According to transition-state theory on optB88-vdW//r2SCAN+rVV10, the reaction LaCp3 → C15H14La* + H* (by C-H scission; LaCp3 = tris(cyclopentadienyl)lanthanum) at a full inhibitor layer of aniline (bound by aniline → C6H6N* + ½ H2; 2.7 per nm²) on clean W(110) (1.48 nm² cell, gas at 10 Pa) (remark: not checked against measurements; an unconfirmed saddle; assumes that the H is carried off; the inhibitors move aside, over an unknown barrier; with estimated vibrations) has a log10(net TOF / s⁻¹) at 150 °C, without competing reactions of -5.7, a log10(net TOF / s⁻¹) at 250 °C, without competing reactions of -3.2 and a log10(net TOF / s⁻¹) at 350 °C, without competing reactions of -3.1.
At the transition-state theory on r2SCAN+rVV10 level, the reaction [C3H3N2]* + Ru(tmm)(CO)3 → [C3H3N2]Ru(tmm)(CO)2* + CO (Ru(tmm)(CO)3 = tricarbonyl(trimethylenemethane)ruthenium) at a full inhibitor layer of imidazole (bound by imidazole → C3H3N2* + ½ H2; 6.1 per nm²), less one molecule per cell, on clean Cu(111) (1.48 nm² cell, gas at 10 Pa) (remark: not checked against measurements; a higher saddle may lie on the way; a spectator ligand has slipped on or left its metal; an unconfirmed saddle; the separated products may be too high; with estimated vibrations) shows a log10(net TOF / s⁻¹) at 150 °C, without competing reactions of -22.7, a log10(net TOF / s⁻¹) at 250 °C, without competing reactions of -18.6 and a log10(net TOF / s⁻¹) at 350 °C, without competing reactions of -15.7.
At the transition-state theory on rev-vdW-DF2//r2SCAN+rVV10 level, the reaction C4H10N* + H2 → BuNH2 + H* at a full inhibitor layer of butylamine (bound by BuNH2 → C4H10N* + ½ H2; 5.6 per nm²) on clean (100) surface of TiN (1.78 nm² cell, gas at 10 Pa) (remark: r2SCAN+rVV10 missed its lab check on layers' densities and losses; with estimated vibrations) shows a log10(net TOF / s⁻¹) at 150 °C, without competing reactions of -9.2, a log10(net TOF / s⁻¹) at 250 °C, without competing reactions of -5.9, a log10(net TOF / s⁻¹) at 350 °C, without competing reactions of -3.7 and a log10(net TOF / s⁻¹) at 450 °C, without competing reactions of -2.2.
According to transition-state theory on rev-vdW-DF2//r2SCAN+rVV10, the reaction [C5H7O2]* + MoCl5 → Cl* + [C5H7O2]MoCl4* at a full inhibitor layer of acetylacetone (enol) (bound by Hacac + OH* → C5H7O2* + H2O; 3.3 per nm²) on a-HfO2 with a surface OH coverage of 6.7 per nm² (1.19 nm² cell, gas at 10 Pa) (remark: not checked against measurements; an electron may have moved between the precursor and the surface; one patch of a glass that a learned potential made; the adsorbed precursor is ionized, so this holds only at about one per cell; the product can fall back, so it assumes a further step that takes 1 s; with estimated vibrations) has a log10(net TOF / s⁻¹) at 250 °C, without competing reactions of -16.7, a log10(net TOF / s⁻¹) at 400 °C, without competing reactions of -16.1 and a log10(net TOF / s⁻¹) at 550 °C, without competing reactions of -15.6.